{"formula": "AlHCl* → AlCl* + H* on W(110)", "xc": "harmonic transition-state theory on optB88-vdW//rev-vdW-DF2", "remark": "the same calculation in rev-vdW-DF2 missed its lab check on barriers; no saddle, as the path falls straight to the products", "lg(k_fwd/s⁻¹) at 200 °C": 12.0, "lg(k_fwd/s⁻¹) at 300 °C": 12.1, "lg(k_fwd/s⁻¹) at 400 °C": 12.2, "lg(k_rev/s⁻¹) at 300 °C, site-normalised, unit coverages": 10.9}
{"formula": "the reaction SiCl3* → SiCl2* + Cl* on Si-terminated PtSi(011) (axes b < a < c)", "xc": "harmonic transition-state theory on rev-vdW-DF2", "remark": "this method missed its lab check on barriers", "lg(k_fwd/s⁻¹) at 200 °C": 8.9, "lg(k_fwd/s⁻¹) at 300 °C": 9.5, "lg(k_fwd/s⁻¹) at 400 °C": 10.0, "lg(k_rev/s⁻¹) at 300 °C, site-normalised, unit coverages": 6.2}
{"formula": "CH2C(C)CH2* → CH2C(C)CH* + H* on Ru(10-15)", "xc": "harmonic transition-state theory on RPBE//rev-vdW-DF2", "lg(k_fwd/s⁻¹) at 200 °C": 1.2, "lg(k_fwd/s⁻¹) at 300 °C": 3.3, "lg(k_fwd/s⁻¹) at 400 °C": 4.8, "lg(k_rev/s⁻¹) at 300 °C, site-normalised, unit coverages": 7.4}
{"formula": "the reaction Al(C2H5)F2* → Al(C2H5)F* + F* on Al-terminated γ-TiAl(110)", "xc": "harmonic transition-state theory on optB88-vdW//rev-vdW-DF2", "remark": "the same calculation in rev-vdW-DF2 missed its lab check on barriers", "lg(k_fwd/s⁻¹) at 200 °C": 6.6, "lg(k_fwd/s⁻¹) at 300 °C": 7.8, "lg(k_fwd/s⁻¹) at 400 °C": 8.6, "lg(k_rev/s⁻¹) at 300 °C, site-normalised, unit coverages": 11.3, "reactive sticking coefficient at 300 °C (log10)": 0.0}
{"formula": "reaction NO* → N* + O* on Mo/N-terminated β-Mo2N(001)", "xc": "harmonic transition-state theory on optB88-vdW//rev-vdW-DF2", "remark": "the same calculation in rev-vdW-DF2 missed its lab check on barriers", "lg(k_fwd/s⁻¹) at 200 °C": 10.5, "lg(k_fwd/s⁻¹) at 300 °C": 11.0, "lg(k_fwd/s⁻¹) at 400 °C": 11.3, "lg(k_rev/s⁻¹) at 300 °C, site-normalised, unit coverages": -6.1}
{"formula": "the reaction cyclo[C(CH2CH3)(SiH2)CHCHCHCH]* → cyclo[C(CH2CH3)(SiH)CHCHCHCH]* + H* on Si-terminated CoSi2(111)", "xc": "harmonic transition-state theory on RPBE//rev-vdW-DF2", "lg(k_fwd/s⁻¹) at 200 °C": 13.0, "lg(k_fwd/s⁻¹) at 300 °C": 13.1, "lg(k_fwd/s⁻¹) at 400 °C": 13.1, "lg(k_rev/s⁻¹) at 300 °C, site-normalised, unit coverages": 5.8}
{"formula": "Mo(CH2CHCH2)(CO)(a) → Mo(CO)(a) + CH2CHCH2(a) on the molybdenum (110) surface", "xc": "harmonic transition-state theory on r²SCAN+rVV10//rev-vdW-DF2", "remark": "the same calculation in rev-vdW-DF2 missed its lab check on barriers", "lg(k_fwd/s⁻¹) at 200 °C": 5.8, "lg(k_fwd/s⁻¹) at 300 °C": 7.0, "lg(k_fwd/s⁻¹) at 400 °C": 7.9, "lg(k_rev/s⁻¹) at 300 °C, site-normalised, unit coverages": 9.4}
{"formula": "SiHF2* → SiF2* + H* on Ir(211)", "xc": "harmonic transition-state theory on RPBE//rev-vdW-DF2", "remark": "the saddle is mainly another motion than the bond's breaking", "lg(k_fwd/s⁻¹) at 200 °C": 12.2, "lg(k_fwd/s⁻¹) at 300 °C": 12.2, "lg(k_fwd/s⁻¹) at 400 °C": 12.2, "lg(k_rev/s⁻¹) at 300 °C, site-normalised, unit coverages": 1.0}
{"formula": "conversion of hexafluoroacetylacetonate and CH3OH to hexafluoroacetylacetone (enol) and CH3O on rhodium (211) (all species adsorbed)", "case": "Hhfac: hexafluoroacetylacetone (enol), hfac: hexafluoroacetylacetonate", "xc": "harmonic transition-state theory on rev-vdW-DF2", "remark": "this method missed its lab check on barriers", "log10(kf/s⁻¹) at 200 °C, per site at unit coverages": 9.4, "log10(kf/s⁻¹) at 300 °C, per site at unit coverages": 9.9, "log10(kf/s⁻¹) at 400 °C, per site at unit coverages": 10.2, "lg(k_rev/s⁻¹) at 300 °C, site-normalised, unit coverages": 7.6}
{"formula": "*SiBrCH3 → *SiCH3 + *Br on t-WSi2(112) (tetragonal phase, Si-terminated)", "xc": "harmonic transition-state theory on optB88-vdW//rev-vdW-DF2", "remark": "the same calculation in rev-vdW-DF2 missed its lab check on barriers", "lg(k_fwd/s⁻¹) at 200 °C": 9.9, "lg(k_fwd/s⁻¹) at 300 °C": 10.4, "lg(k_fwd/s⁻¹) at 400 °C": 10.7, "lg(k_rev/s⁻¹) at 300 °C, site-normalised, unit coverages": 7.8}
{"formula": "SiHCH3* dissociation to CH3* and SiH* on the Si termination of ZrSi2(021) (c < a < b setting)", "xc": "harmonic transition-state theory on r²SCAN+rVV10//rev-vdW-DF2", "remark": "the same calculation in rev-vdW-DF2 missed its lab check on barriers", "lg(k_fwd/s⁻¹) at 200 °C": -3.8, "lg(k_fwd/s⁻¹) at 300 °C": -0.9, "lg(k_fwd/s⁻¹) at 400 °C": 1.1, "lg(k_rev/s⁻¹) at 300 °C, site-normalised, unit coverages": -5.4}
{"formula": "reaction Hf(N(CH3)2)3N* → Hf(N(CH3)2)2N* + N(CH3)2* on Hf/N-terminated HfN(100)", "xc": "harmonic transition-state theory on rev-vdW-DF2", "remark": "this method missed its lab check on barriers; the program warned about an electronic state", "lg(k_fwd/s⁻¹) at 200 °C": 1.2, "lg(k_fwd/s⁻¹) at 300 °C": 3.3, "lg(k_fwd/s⁻¹) at 400 °C": 4.8, "lg(k_rev/s⁻¹) at 300 °C, site-normalised, unit coverages": 4.3}